First-principles data

hydrolytic cleavage of the Si-C linkage of Si(OH)<sub>3</sub>-C<sub>6</sub>H<sub>5</sub> by H<sub>3</sub>O⁺(aq) (cluster model, low-k film as deposited or plasma-treated), microsolvated by 3 additional H2O, c(etchant) = 1 mol/L, direct path without an adduct; ωB97M-V/SMD//B3LYP-D4 (remark: this method missed its lab check; probably too high, as the hydronium must stay beside the bond); electronic part (gas phase) of the Gibbs activation barrier at 25 °C 16.1 kJ mol⁻¹; continuum solvation term of the activation Gibbs energy ΔG‡ at 25 °C 53.0 kJ mol⁻¹; zero-point vibrational energy (ZPVE) contribution to the Gibbs energy of activation at 25 °C 0.9 kJ mol⁻¹; finite-temperature enthalpy correction to the Gibbs free energy barrier (without ZPVE) at 25 °C -4.2 kJ mol⁻¹; entropic contribution (−TΔS‡) to the Gibbs free energy of activation at 25 °C 64.0 kJ mol⁻¹
the aqueous cleavage of the Si-Si bond of Si(OH)3-SiH2BH3⁻ (a cluster model of boron-doped silicon) by HF2⁻, 3 further explicit waters, etchant at 1 mol/L, associative path; ωB97M-V/SMD//B3LYP-D4 (remark: this method missed its lab check; continuum solvation is poor at so high a charge); electronic part (gas phase) of the Gibbs activation barrier at 25 °C 199.7 kJ mol⁻¹; continuum solvation term of the activation Gibbs energy ΔG‡ at 25 °C -147.4 kJ mol⁻¹; zero-point vibrational energy (ZPVE) contribution to the Gibbs energy of activation at 25 °C 14.0 kJ mol⁻¹; finite-temperature enthalpy correction to the Gibbs free energy barrier (without ZPVE) at 25 °C -5.1 kJ mol⁻¹; entropic contribution (−TΔS‡) to the Gibbs free energy of activation at 25 °C 63.7 kJ mol⁻¹
the aqueous cleavage of the Hf-N bond of HfF3-NH2 (a cluster model of the oxidised surface of a nitride of Hf) by F⁻, 3 further explicit waters, etchant at 1 mol/L, a path on which the metal first binds the new group; ωB97M-V/SMD//B3LYP-D4 (remark: this method missed its lab check; the metal has fewer neighbors than in many solids, so may react far more easily than its film; the metal may hold too few waters; ωB97M-V's barriers on metals are below measured ones); electronic part (gas phase) of the Gibbs activation barrier at 25 °C 59.2 kJ mol⁻¹; continuum solvation term of the activation Gibbs energy ΔG‡ at 25 °C -13.6 kJ mol⁻¹; zero-point vibrational energy (ZPVE) contribution to the Gibbs energy of activation at 25 °C -0.4 kJ mol⁻¹; finite-temperature enthalpy correction to the Gibbs free energy barrier (without ZPVE) at 25 °C -2.0 kJ mol⁻¹; entropic contribution (−TΔS‡) to the Gibbs free energy of activation at 25 °C 5.6 kJ mol⁻¹
aqueous cleavage of the Ge-Ge bond of GeH-Ge at a corner of a ten-atom germanium cage capped with H, as on a (111) face (a cluster model of germanium), by OH⁻, microsolvated by 3 additional H2O, c(etchant) = 1 mol/L, direct path without an adduct; ωB97M-V/SMD//B3LYP-D4 (remark: this method missed its lab check; ωB97M-V's barriers for Ge and SiGe are far above those from measured etch rates); electronic part (gas phase) of the Gibbs activation barrier at 25 °C -26.4 kJ mol⁻¹; continuum solvation term of the activation Gibbs energy ΔG‡ at 25 °C 98.4 kJ mol⁻¹; zero-point vibrational energy (ZPVE) contribution to the Gibbs energy of activation at 25 °C -2.9 kJ mol⁻¹; finite-temperature enthalpy correction to the Gibbs free energy barrier (without ZPVE) at 25 °C -1.2 kJ mol⁻¹; entropic contribution (−TΔS‡) to the Gibbs free energy of activation at 25 °C 58.5 kJ mol⁻¹
breaking of the Si-O bond of Si(OH)F<sub>2</sub>-OH by HF and HCl together in aqueous medium, extra explicit H2O: 3, etchant: 1 mol/L, preassociated, mechanism: associative; ωB97M-V/SMD//B3LYP-D4 (remark: this method missed its lab check); electronic part (gas phase) of the Gibbs activation barrier at 25 °C -47.5 kJ mol⁻¹; continuum solvation term of the activation Gibbs energy ΔG‡ at 25 °C 24.2 kJ mol⁻¹; zero-point vibrational energy (ZPVE) contribution to the Gibbs energy of activation at 25 °C 12.3 kJ mol⁻¹; finite-temperature enthalpy correction to the Gibbs free energy barrier (without ZPVE) at 25 °C -0.8 kJ mol⁻¹; entropic contribution (−TΔS‡) to the Gibbs free energy of activation at 25 °C 51.5 kJ mol⁻¹
the aqueous cleavage of the Si-O bond of Si(OH)3-OH by H3PO4, 4 further explicit waters, etchant at 1 mol/L, associative path; ωB97M-V/SMD//B3LYP-D4 (remark: this method missed its lab check); electronic part (gas phase) of the Gibbs activation barrier at 25 °C -49.7 kJ mol⁻¹; continuum solvation term of the activation Gibbs energy ΔG‡ at 25 °C 55.0 kJ mol⁻¹; zero-point vibrational energy (ZPVE) contribution to the Gibbs energy of activation at 25 °C 6.0 kJ mol⁻¹; finite-temperature enthalpy correction to the Gibbs free energy barrier (without ZPVE) at 25 °C -4.7 kJ mol⁻¹; entropic contribution (−TΔS‡) to the Gibbs free energy of activation at 25 °C 60.9 kJ mol⁻¹
H<sub>3</sub>PO<sub>4</sub>-promoted Si–O bond cleavage by water in the hafnium silicate cluster Si(OH)<sub>3</sub>-OHf(OH)<sub>3</sub> in aqueous solution, 3 additional explicit water molecules, 1 M etchant, associative mechanism; ωB97M-V/SMD//B3LYP-D4 (remark: this method missed its lab check; the metal has fewer neighbors than in many solids, so may react far more easily than its film; the metal may hold too few waters; forms with a further bridge, which can be much lower, were left out); electronic part (gas phase) of the Gibbs activation barrier at 25 °C 174.0 kJ mol⁻¹; continuum solvation term of the activation Gibbs energy ΔG‡ at 25 °C -108.7 kJ mol⁻¹; zero-point vibrational energy (ZPVE) contribution to the Gibbs energy of activation at 25 °C 9.8 kJ mol⁻¹
the aqueous cleavage of the Zn-O bond of Zn(OH)(H2O)2-OSn(OH)3 (a cluster model of an oxide of In, Ga, Zn or Sn, such as IGZO or ITO) by oxalic acid, 3 further explicit waters, etchant at 1 mol/L, a path on which the metal first binds the new group; ωB97M-V/SMD//B3LYP-D4 (remark: this method missed its lab check; the metal has fewer neighbors than in many solids, so may react far more easily than its film; the metal may hold too few waters; ωB97M-V's barriers on metals are below measured ones; forms with a further bridge, which can be much lower, were left out); electronic part (gas phase) of the Gibbs activation barrier at 25 °C -39.3 kJ mol⁻¹; continuum solvation term of the activation Gibbs energy ΔG‡ at 25 °C 53.3 kJ mol⁻¹; zero-point vibrational energy (ZPVE) contribution to the Gibbs energy of activation at 25 °C -4.0 kJ mol⁻¹; finite-temperature enthalpy correction to the Gibbs free energy barrier (without ZPVE) at 25 °C 0.2 kJ mol⁻¹; entropic contribution (−TΔS‡) to the Gibbs free energy of activation at 25 °C -0.4 kJ mol⁻¹
Hf-O cleavage reaction in the wet etch of Hf silicate by aqueous OH⁻ (model cluster Hf(OSiH<sub>3</sub>)<sub>2</sub>(OH)-OSiH<sub>3</sub>), hydrolysis reaction, 3 additional explicit waters, etchant concentration 1 mol/L; ωB97M-V/SMD//B3LYP-D4 (remark: this method missed its lab check; the metal has fewer neighbors than in many solids, so may react far more easily than its film; the metal may hold too few waters; ωB97M-V's barriers on metals are below measured ones; forms with a further bridge, which can be much lower, were left out); electronic part (gas phase) of the Gibbs activation barrier at 25 °C 85.1 kJ mol⁻¹; continuum solvation term of the activation Gibbs energy ΔG‡ at 25 °C -21.7 kJ mol⁻¹; zero-point vibrational energy (ZPVE) contribution to the Gibbs energy of activation at 25 °C -4.4 kJ mol⁻¹; finite-temperature enthalpy correction to the Gibbs free energy barrier (without ZPVE) at 25 °C -1.7 kJ mol⁻¹; entropic contribution (−TΔS‡) to the Gibbs free energy of activation at 25 °C 3.9 kJ mol⁻¹
H<sub>3</sub>PO<sub>4</sub>-mediated Ge–O bond cleavage in Ge(GeH<sub>3</sub>)<sub>2</sub>(OH)–OGeH<sub>3</sub> in water, a cluster model of germanium's native oxide, 3 additional explicit water molecules, 1 M etchant, associative mechanism; ωB97M-V/SMD//B3LYP-D4 (remark: this method missed its lab check); electronic part (gas phase) of the Gibbs activation barrier at 25 °C 32.0 kJ mol⁻¹; continuum solvation term of the activation Gibbs energy ΔG‡ at 25 °C -59.3 kJ mol⁻¹; zero-point vibrational energy (ZPVE) contribution to the Gibbs energy of activation at 25 °C 4.1 kJ mol⁻¹; finite-temperature enthalpy correction to the Gibbs free energy barrier (without ZPVE) at 25 °C -2.4 kJ mol⁻¹; entropic contribution (−TΔS‡) to the Gibbs free energy of activation at 25 °C 65.1 kJ mol⁻¹
oxidation of the Al–As bond in the AlAs cluster model AlCl2(H2O)-AsH2 by Br2 in aqueous solution, 3 extra explicit H2O, [etchant] = 1 M, multistep oxidation pathway; ωB97M-V/SMD//B3LYP-D4 (remark: this method missed its lab check; rough, as its top isn't a saddle; the metal has fewer neighbors than in many solids, so may react far more easily than its film; the metal may hold too few waters; ωB97M-V's barriers on metals are below measured ones); electronic part (gas phase) of the Gibbs activation barrier at 25 °C 37.4 kJ mol⁻¹; continuum solvation term of the activation Gibbs energy ΔG‡ at 25 °C -21.2 kJ mol⁻¹; zero-point vibrational energy (ZPVE) contribution to the Gibbs energy of activation at 25 °C -5.0 kJ mol⁻¹; finite-temperature enthalpy correction to the Gibbs free energy barrier (without ZPVE) at 25 °C -0.4 kJ mol⁻¹; entropic contribution (−TΔS‡) to the Gibbs free energy of activation at 25 °C -2.5 kJ mol⁻¹
the aqueous cleavage of the Si-Si bond of SiH(OSiH3)2-SiH3 (a cluster model of silicon's native oxide) by HF2⁻ with NH4⁺, 3 further explicit waters, etchant at 1 mol/L, its parts already together, associative path; ωB97M-V/SMD//B3LYP-D4 (remark: this method missed its lab check; B3LYP-D4 and ωB97M-V disagree, so the saddle may be misplaced); electronic part (gas phase) of the Gibbs activation barrier at 25 °C 19.0 kJ mol⁻¹; continuum solvation term of the activation Gibbs energy ΔG‡ at 25 °C -9.5 kJ mol⁻¹; zero-point vibrational energy (ZPVE) contribution to the Gibbs energy of activation at 25 °C 6.2 kJ mol⁻¹; finite-temperature enthalpy correction to the Gibbs free energy barrier (without ZPVE) at 25 °C 0.1 kJ mol⁻¹; entropic contribution (−TΔS‡) to the Gibbs free energy of activation at 25 °C 57.1 kJ mol⁻¹
reaction of the HF<sub>2</sub>⁻ anion with InF<sub>2</sub>(H<sub>2</sub>O)–NHIn(OH)<sub>2</sub>(H<sub>2</sub>O) (model compound for InN) that cleaves the In–N linkage in water, 3 additional explicit waters, etchant concentration 1 mol/L, via initial coordination of the entering group to the metal; ωB97M-V/SMD//B3LYP-D4 (remark: this method missed its lab check; the metal has fewer neighbors than in many solids, so may react far more easily than its film; the metal may hold too few waters; ωB97M-V's barriers on metals are below measured ones; forms with a further bridge, which can be much lower, were left out); electronic part (gas phase) of the Gibbs activation barrier at 25 °C 0.8 kJ mol⁻¹; continuum solvation term of the activation Gibbs energy ΔG‡ at 25 °C 73.9 kJ mol⁻¹; zero-point vibrational energy (ZPVE) contribution to the Gibbs energy of activation at 25 °C -3.6 kJ mol⁻¹; finite-temperature enthalpy correction to the Gibbs free energy barrier (without ZPVE) at 25 °C -3.4 kJ mol⁻¹; entropic contribution (−TΔS‡) to the Gibbs free energy of activation at 25 °C 6.8 kJ mol⁻¹
the aqueous cleavage of the Mo-N bond of MoO2(OH)-NHMoO2OH (a cluster model of the oxidised surface of a nitride of Mo) by H2O2 (keeping its O-O bond), 3 further explicit waters, etchant at 1 mol/L, a path on which the metal first binds the new group; ωB97M-V/SMD//B3LYP-D4 (remark: this method missed its lab check; the metal has fewer neighbors than in many solids, so may react far more easily than its film; the metal may hold too few waters; ωB97M-V's barriers on metals are below measured ones; forms with a further bridge, which can be much lower, were left out); electronic part (gas phase) of the Gibbs activation barrier at 25 °C 41.8 kJ mol⁻¹; continuum solvation term of the activation Gibbs energy ΔG‡ at 25 °C -12.3 kJ mol⁻¹; zero-point vibrational energy (ZPVE) contribution to the Gibbs energy of activation at 25 °C -9.7 kJ mol⁻¹; finite-temperature enthalpy correction to the Gibbs free energy barrier (without ZPVE) at 25 °C -2.0 kJ mol⁻¹; entropic contribution (−TΔS‡) to the Gibbs free energy of activation at 25 °C 2.9 kJ mol⁻¹
Zn-S bond oxidation in an aqueous medium with H<sub>2</sub>O<sub>2</sub> as the oxidizing agent (ZnS represented by a Zn(OH)(H<sub>2</sub>O)<sub>2</sub>-SH cluster), 3 extra explicit H2O, [etchant] = 1 M, multistep oxidation pathway; ωB97M-V/SMD//B3LYP-D4 (remark: this method missed its lab check; probably too high, as this functional overestimates saddles with a long O-O bond; the metal has fewer neighbors than in many solids, so may react far more easily than its film; the metal may hold too few waters; ωB97M-V's barriers on metals are below measured ones); electronic part (gas phase) of the Gibbs activation barrier at 25 °C 137.6 kJ mol⁻¹; continuum solvation term of the activation Gibbs energy ΔG‡ at 25 °C 0.4 kJ mol⁻¹; zero-point vibrational energy (ZPVE) contribution to the Gibbs energy of activation at 25 °C -11.9 kJ mol⁻¹; finite-temperature enthalpy correction to the Gibbs free energy barrier (without ZPVE) at 25 °C 0.8 kJ mol⁻¹; entropic contribution (−TΔS‡) to the Gibbs free energy of activation at 25 °C -0.7 kJ mol⁻¹
the aqueous cleavage of the Si-Si bond of SiH(SiH3)2-SiH3 (a cluster model of silicon) by F⁻, 6 further explicit waters, etchant at 1 mol/L, direct path with no adduct; ωB97M-V/SMD//B3LYP-D4 (remark: this method missed its lab check); electronic part (gas phase) of the Gibbs activation barrier at 25 °C 9.6 kJ mol⁻¹; continuum solvation term of the activation Gibbs energy ΔG‡ at 25 °C 68.2 kJ mol⁻¹; zero-point vibrational energy (ZPVE) contribution to the Gibbs energy of activation at 25 °C -13.7 kJ mol⁻¹; finite-temperature enthalpy correction to the Gibbs free energy barrier (without ZPVE) at 25 °C 2.5 kJ mol⁻¹; entropic contribution (−TΔS‡) to the Gibbs free energy of activation at 25 °C 47.8 kJ mol⁻¹
Ge(GeH<sub>3</sub>)(OH)<sub>2</sub>-GeH<sub>3</sub> + F⁻ reaction in water (Ge-Ge cleavage, Ge cluster model), 2 additional explicit water molecules, 1 M etchant, associative mechanism; ωB97M-V/SMD//B3LYP-D4 (remark: this method missed its lab check; ωB97M-V's barriers for Ge and SiGe are far above those from measured etch rates); electronic part (gas phase) of the Gibbs activation barrier at 25 °C -63.3 kJ mol⁻¹; continuum solvation term of the activation Gibbs energy ΔG‡ at 25 °C 125.2 kJ mol⁻¹; zero-point vibrational energy (ZPVE) contribution to the Gibbs energy of activation at 25 °C -7.1 kJ mol⁻¹; finite-temperature enthalpy correction to the Gibbs free energy barrier (without ZPVE) at 25 °C -1.3 kJ mol⁻¹; entropic contribution (−TΔS‡) to the Gibbs free energy of activation at 25 °C 53.0 kJ mol⁻¹
the aqueous cleavage of the Si-O bond of Si(OH)2F-OSiH3 (a cluster model of SiO2) by H3PO4, 1 further explicit water, etchant at 1 mol/L, associative path; ωB97M-V/SMD//B3LYP-D4 (remark: this method missed its lab check); electronic part (gas phase) of the Gibbs activation barrier at 25 °C -41.3 kJ mol⁻¹; continuum solvation term of the activation Gibbs energy ΔG‡ at 25 °C 32.9 kJ mol⁻¹; zero-point vibrational energy (ZPVE) contribution to the Gibbs energy of activation at 25 °C 6.7 kJ mol⁻¹; finite-temperature enthalpy correction to the Gibbs free energy barrier (without ZPVE) at 25 °C -5.1 kJ mol⁻¹; entropic contribution (−TΔS‡) to the Gibbs free energy of activation at 25 °C 64.2 kJ mol⁻¹
the aqueous cleavage of the Si-O bond of Si(OSiH3)F2-OSiH3 (a cluster model of SiO2) by F⁻, 6 further explicit waters, etchant at 1 mol/L, associative path; ωB97M-V/SMD//B3LYP-D4 (remark: this method missed its lab check); electronic part (gas phase) of the Gibbs activation barrier at 25 °C 96.6 kJ mol⁻¹; continuum solvation term of the activation Gibbs energy ΔG‡ at 25 °C -61.1 kJ mol⁻¹; zero-point vibrational energy (ZPVE) contribution to the Gibbs energy of activation at 25 °C -5.1 kJ mol⁻¹; finite-temperature enthalpy correction to the Gibbs free energy barrier (without ZPVE) at 25 °C -9.5 kJ mol⁻¹; entropic contribution (−TΔS‡) to the Gibbs free energy of activation at 25 °C 24.0 kJ mol⁻¹
hydrolysis of the Ge-Ge bond in GeH<sub>2</sub>(GeH<sub>3</sub>)-GeH<sub>3</sub> (a cluster model of germanium) in aqueous solution, 4 additional explicit water molecules, pure water, direct pathway without an adduct; ωB97M-V/SMD//B3LYP-D4 (remark: this method missed its lab check; ωB97M-V's barriers for Ge and SiGe are far above those from measured etch rates); electronic part (gas phase) of the Gibbs activation barrier at 25 °C 185.4 kJ mol⁻¹; continuum solvation term of the activation Gibbs energy ΔG‡ at 25 °C -61.4 kJ mol⁻¹; zero-point vibrational energy (ZPVE) contribution to the Gibbs energy of activation at 25 °C -1.7 kJ mol⁻¹; finite-temperature enthalpy correction to the Gibbs free energy barrier (without ZPVE) at 25 °C -0.3 kJ mol⁻¹; entropic contribution (−TΔS‡) to the Gibbs free energy of activation at 25 °C 49.7 kJ mol⁻¹
attack by OH⁻(aq) on the SiON model cluster Si(OSiH<sub>3</sub>)<sub>2</sub>(NH<sub>2</sub>)-OSiH<sub>3</sub> with rupture of the Si–O bond, 3 additional explicit water molecules, 1 M etchant, associative mechanism; ωB97M-V/SMD//B3LYP-D4 (remark: this method missed its lab check; probably overstates the barrier, as another protonated group would leave first); electronic part (gas phase) of the Gibbs activation barrier at 25 °C -11.3 kJ mol⁻¹; zero-point vibrational energy (ZPVE) contribution to the Gibbs energy of activation at 25 °C -4.7 kJ mol⁻¹; finite-temperature enthalpy correction to the Gibbs free energy barrier (without ZPVE) at 25 °C -2.9 kJ mol⁻¹; entropic contribution (−TΔS‡) to the Gibbs free energy of activation at 25 °C 5.1 kJ mol⁻¹
the aqueous cleavage of the Ge-O bond of Ge(OH)3-OSiH3 (a cluster model of SiGe's oxide) by HF, 2 further explicit waters, etchant at 1 mol/L, associative path; ωB97M-V/SMD//B3LYP-D4 (remark: this method missed its lab check); electronic part (gas phase) of the Gibbs activation barrier at 25 °C -61.6 kJ mol⁻¹; continuum solvation term of the activation Gibbs energy ΔG‡ at 25 °C 37.2 kJ mol⁻¹; zero-point vibrational energy (ZPVE) contribution to the Gibbs energy of activation at 25 °C 4.9 kJ mol⁻¹; finite-temperature enthalpy correction to the Gibbs free energy barrier (without ZPVE) at 25 °C -3.5 kJ mol⁻¹; entropic contribution (−TΔS‡) to the Gibbs free energy of activation at 25 °C 59.0 kJ mol⁻¹
Ge–H cleavage of GeH<sub>2</sub>(GeH<sub>3</sub>)-H by NH<sub>2</sub>O⁻ (germanium cluster model, aqueous), 3 additional explicit water molecules, 1 M etchant, associative mechanism; ωB97M-V/SMD//B3LYP-D4 (remark: this method missed its lab check; ωB97M-V's barriers for Ge and SiGe are far above those from measured etch rates); electronic part (gas phase) of the Gibbs activation barrier at 25 °C 110.2 kJ mol⁻¹; continuum solvation term of the activation Gibbs energy ΔG‡ at 25 °C -27.6 kJ mol⁻¹; zero-point vibrational energy (ZPVE) contribution to the Gibbs energy of activation at 25 °C -9.6 kJ mol⁻¹; finite-temperature enthalpy correction to the Gibbs free energy barrier (without ZPVE) at 25 °C 2.6 kJ mol⁻¹; entropic contribution (−TΔS‡) to the Gibbs free energy of activation at 25 °C 44.4 kJ mol⁻¹
reaction of the HF<sub>2</sub>⁻ anion with Zr(OH)<sub>3</sub>–OZr(OH)<sub>3</sub> (model compound for ZrO<sub>2</sub>) that cleaves the Zr–O linkage in water, 4 additional explicit waters, etchant concentration 1 mol/L, via initial coordination of the entering group to the metal; ωB97M-V/SMD//B3LYP-D4 (remark: this method missed its lab check; the metal has fewer neighbors than in many solids, so may react far more easily than its film; the metal may hold too few waters; ωB97M-V's barriers on metals are below measured ones; forms with a further bridge, which can be much lower, were left out); electronic part (gas phase) of the Gibbs activation barrier at 25 °C 72.1 kJ mol⁻¹; continuum solvation term of the activation Gibbs energy ΔG‡ at 25 °C -16.0 kJ mol⁻¹; zero-point vibrational energy (ZPVE) contribution to the Gibbs energy of activation at 25 °C -1.4 kJ mol⁻¹; finite-temperature enthalpy correction to the Gibbs free energy barrier (without ZPVE) at 25 °C -3.3 kJ mol⁻¹; entropic contribution (−TΔS‡) to the Gibbs free energy of activation at 25 °C 6.1 kJ mol⁻¹
aqueous peroxyacetic-acid oxidation of the Si-C bond in the SiC-or-SiCO model cluster SiF<sub>3</sub>-CH<sub>2</sub>SiH<sub>3</sub>, 3 extra explicit H2O, [etchant] = 1 M, multistep oxidation pathway; ωB97M-V/SMD//B3LYP-D4 (remark: this method missed its lab check; probably too high, as this functional overestimates saddles with a long O-O bond); electronic part (gas phase) of the Gibbs activation barrier at 25 °C 157.9 kJ mol⁻¹; continuum solvation term of the activation Gibbs energy ΔG‡ at 25 °C -95.6 kJ mol⁻¹; zero-point vibrational energy (ZPVE) contribution to the Gibbs energy of activation at 25 °C 4.0 kJ mol⁻¹; finite-temperature enthalpy correction to the Gibbs free energy barrier (without ZPVE) at 25 °C -4.5 kJ mol⁻¹; entropic contribution (−TΔS‡) to the Gibbs free energy of activation at 25 °C 65.7 kJ mol⁻¹